Computed values

NH₃ on clean NiSi(010) (Pnma setting, b the shortest axis), coverage 0.89 per nm², intact
functional: r2SCAN+rVV10
remark: the thin slab distorts; the surface is metastable, as it has a lower form
shortest bond from adsorbate N to surface Si: 1.95 Å
largest change in N-H bond length on adsorption: 0.010 Å

NH₃/CoSi₂(111) (Si-terminated)
functional: rev-vdW-DF2
shortest bond from adsorbate N to surface Si: 1.99 Å
N-H bond length within the adsorbate: 1.03 Å

(CH₃)₃CNH/TaSi₂(10-12) (Si-terminated)
functional: rev-vdW-DF2
shortest bond from adsorbate N to surface Si: 1.82 Å
shortest bond from adsorbate N to surface Ta: 2.31 Å
longest C-C bond length within the adsorbate: 1.53 Å
C-N bond length within the adsorbate: 1.52 Å

adsorbed NH on the clean (001) surface of C54-TiSi₂, coverage 0.64 per nm², intact
functional: optB88-vdW
remark: may include a relaxation of the slab itself; the thin slab distorts; the surface is metastable, as it has a lower form
shortest bond from adsorbate N to surface Si: 1.84 Å

Mo(N(CH3)2)4 adsorbed on Si-terminated tetragonal MoSi2(112)
functional: rev-vdW-DF2
remark: some starts fell apart, so it may be short-lived
shortest bond from adsorbate N to surface Si: 1.96 Å
longest Mo-N bond length within the adsorbate: 2.15 Å
longest C-N bond length within the adsorbate: 1.50 Å

aniline adsorbed on Si0.5Ge0.5(100)-(2×1), with one Cl on each dimer atom, coverage 0.82 per nm², intact
functional: r2SCAN+rVV10
remark: one random arrangement of the alloy
shortest bond from adsorbate N to surface Si: 1.99 Å
shortest hydrogen bond (N-H···Cl, from the adsorbate's H to the acceptor): 2.27 Å
largest change in C-N bond length on adsorption: 0.069 Å
largest change in N-H bond length on adsorption: 0.023 Å
largest change in C-C bond length on adsorption: -0.013 Å

SiClOCH(CH₂N(CH₃)₂)(CH₃) adsorbed on Si-terminated NiSi₂(111)
functional: rev-vdW-DF2
shortest bond from adsorbate N to surface Si: 2.15 Å
shortest bond from adsorbate O to surface Si: 1.89 Å
shortest bond from adsorbate Si to surface Si: 2.38 Å
shortest bond from adsorbate Si to surface Ni: 2.43 Å
longest C-C bond length within the adsorbate: 1.53 Å
longest C-N bond length within the adsorbate: 1.50 Å

(CH3)3CN adsorbed on Si-terminated tetragonal WSi2(112)
functional: rev-vdW-DF2
shortest bond from adsorbate N to surface Si: 1.81 Å
shortest bond from adsorbate N to surface W: 2.29 Å
longest C-C bond length within the adsorbate: 1.54 Å
C-N bond length within the adsorbate: 1.53 Å